compound; symmetry; method; result
C5HfTi5; C2/m; DFT (r2SCAN); "elastic constant C44 145 GPa; elastic constant C55 165 GPa; elastic constant C66 150 GPa; elastic constant C15 -4.9 GPa; elastic constant C25 -1.6 GPa; elastic constant C35 4.6 GPa"
double perovskite Cl6Cs2NaSm; -; r2SCAN+rVV10; "elastic constant C11 50.6 GPa; elastic constant C12 10.7 GPa; elastic constant C44 10.3 GPa"